Calculated properties

Crystal	Space group	Theory	Remark	Result	observed
MoCrMnGa	F-43m	r2SCAN + spin-orbit coupling	-	spin magnetisation 1.04 T	-
C6H2O2Cl4·3H2O	P-1	r2SCAN+rVV10 shifted to the HSE06 gap	-	refractive index at 589 nm (along a) 1.56; refractive index at 589 nm (nearly perpendicular to the ab plane) 1.92; refractive index at 589 nm (at 5° from b) 1.95	-
ZrCrCuS4	P2	r²SCAN	-	distance to the next valence band of its spin 0.06 eV	-
gunningite (ZnSO4·H2O)	-	r2SCAN shifted to the HSE06 gap	-	refractive index at long wavelengths 1.62; electronic permittivity 2.63; refractive index at 589 nm 1.63; birefringence at long wavelengths 0.057; birefringence at 589 nm 0.059; Abbe number 82	refractive index = 1.576 (gunningite, at 589 nm, middle principal value)
InLaBaSe4	P21/m	r2SCAN+rVV10	-	band centre from the valence band top (filled shells, In 5s) -6.60 eV; electrons per atom (filled shells, In 5p) 1.8; electrons per atom (filled shells, Se 4p) 4.8; band centre from the valence band top (filled shells, Se 4p) -2.01 eV	-
SnAl2Ag8	C2/m	r²SCAN	-	colour CIELAB (L*) 86; colour CIELAB (a*) 1; colour CIELAB (b*) 2; colour CIELAB (C*) 3	-
MgZnIn	P63/mmc	r²SCAN	-	width of hyperbolic range 0.00 eV; mean interband ε2 from 800 to 2500 nm 91	-
Zn3Rh4Ti	P4/mmm	r²SCAN	-	states at the Fermi level per eV per atom of its element (Ti 3d) 0.37; states at the Fermi level per eV per atom of its element (Rh 4d) 0.40; states at the Fermi level per eV per atom of its element (Zn 3d) 0.013	-
CrPrTeO6	P-31c	r2SCAN+U	-	distance to the next valence band of its spin 0.00 eV	-
C11H9F2NO2	P-1	r2SCAN+rVV10	-	electrons per atom (filled shells, N 2p) 3.6; band centre from the valence band top (filled shells, N 2p) -6.15 eV; electrons per atom (filled shells, F 2p) 5.2; band centre from the valence band top (filled shells, F 2p) -6.06 eV	-
ThCuKSe2S	Cmcm	r2SCAN+rVV10	-	electron mass (along a) 0.55 m_e; electron mass (along b) 0.94 m_e; electron mass (along c) 1.6 m_e	-
RbCsB2Cl8	P-3	r2SCAN+rVV10	-	field gradient Vzz (Cs) 5.35 ×10²¹ V/m²; field gradient's asymmetry (Cs) 0.00; quadrupole coupling size (Cs) 0.444 MHz; highest NQR line (Cs) 0.095 MHz; field gradient Vzz (Rb) -0.71 ×10²¹ V/m²; field gradient's asymmetry (Rb) 0.00	-
Sc2MgPd2	P4/mbm	r²SCAN	-	formation energy -0.74 eV/atom	-
Zn4Ca3Sr	P4/mmm	r²SCAN	metallic, and in good metals electrons carry most of the heat	bulk over shear modulus 1.56; longitudinal sound speed 4.06 km/s; transverse sound speed 2.39 km/s; mean sound speed 2.65 km/s; Debye temperature 267 K; minimum lattice thermal conductivity 0.57 W/(m K)	-
AlGa2CuSr	I-4m2	r²SCAN	-	mean Bader basin volume (Sr) 18.6 Å³; mean Bader basin volume (Cu) 18.1 Å³; mean Bader basin volume (Ga) 24.9 Å³; mean Bader basin volume (Al) 12.1 Å³	-
SrFeSe2O8	P-1	r2SCAN+U	-	magnetisation 0.30 T	-
Ca3SbBO3	P63/mmc	r²SCAN	-	electron density of states mass 1.8 m_e; effective density of conduction states at 300 K 6.3e+19 per cm³; distance to the next conduction band 0.03 eV; hole mass 1.6 m_e; hole density of states mass 2.5 m_e; effective density of valence states at 300 K 1e+20 per cm³	-
A-site-ordered perovskite Sn4Cu3SrO12	-	r²SCAN	-	electron effective mass 5.50 m_e	-
CaLa2Ni4In2	C2/m	r²SCAN	-	mean Bader basin volume (Ca) 15.2 Å³; mean Bader basin volume (La) 23.8 Å³; mean Bader basin volume (Ni) 19.5 Å³; mean Bader basin volume (In) 24.9 Å³	-
Mo5W3	Amm2	r²SCAN	-	unscreened plasma energy of free electrons 7.06 eV; lowest plasmon 10.85 eV; sunlight absorbed by an opaque piece 35 %; daylight through a 10 nm film 15 %; width of hyperbolic range 0.00 eV; mean interband ε2 from 800 to 2500 nm 21	-
Na5TlF6	C2/m	r²SCAN	-	nearest neighbours (Na–F) 2.20 Å; nearest neighbours (Tl–F) 2.60 Å	-
TiCu3Te2Se2	Cmm2	r²SCAN	-	mean Bader basin volume (Cu) 15.7 Å³; mean Bader basin volume (Ti) 10.6 Å³; mean Bader basin volume (Te) 36.7 Å³; mean Bader basin volume (Se) 30.6 Å³	-
Cr4GaCuTe8	F-43m	r2SCAN+rVV10	metallic, and in good metals electrons carry most of the heat	bulk over shear modulus 2.18; longitudinal sound speed 3.96 km/s; transverse sound speed 2.11 km/s; mean sound speed 2.36 km/s; Debye temperature 238 K; minimum lattice thermal conductivity 0.52 W/(m K)	-
Ga4AuNi	P4/mmm	r²SCAN	-	wavelength (dip in reflectance) 520 nm; reflectance (dip in reflectance) 51 %	-
LiAgTcCl6	P-31c	r²SCAN	-	mean Bader basin volume (Li) 3.6 Å³; mean Bader basin volume (Ag) 19.4 Å³; mean Bader basin volume (Tc) 12.5 Å³; mean Bader basin volume (Cl) 27.6 Å³	-
Rb2MgPo2	Ibam	HSE	-	calculated least direct gap 2.39 eV; calculated band gap with spin-orbit coupling 1.65 eV; calculated least direct gap with spin-orbit coupling 1.65 eV	-
Sc3CSeF	P21/m	r²SCAN	-	reflectance (450 nm) 29 %; reflectance (550 nm) 30 %; reflectance (633 nm) 25 %; reflectance (650 nm) 25 %	-
TlAg2MoCl6	R-3	r2SCAN+U+rVV10	-	sizes of spin moments (with spin-orbit coupling, Mo) 2.16 μB	-
Tl2Sc2UTe6	C2/m	r2SCAN+rVV10	-	volume 34.5 Å³/atom	-
BiZr5P2	I4/mcm	r²SCAN	-	absorption of a small sphere in water (400 to 700 nm) 17 μm²/μm³; absorption of a small sphere in water (700 to 1350 nm) 5.0 μm²/μm³	-
B33 AlZr	-	r²SCAN	-	electrons per atom (filled shells, Zr 4d) 3.1; band centre from the Fermi level (filled shells, Zr 4d) -1.40 eV; electrons per atom (filled shells, Al 3p) 2.3; band centre from the Fermi level (filled shells, Al 3p) -2.43 eV	-
Ni2In-type strontium difluoride	-	r2SCAN shifted to the HSE06 gap	-	onset of direct absorption at 1 per μm 8.77 eV; calculated onset above band gap 0.48 eV; onset of direct absorption at 10 per μm 9.61 eV; direct absorption at 589 nm 0.00 per μm; efficiency of an ideal solar cell 0.5 μm thick by direct absorption 0.0 %	-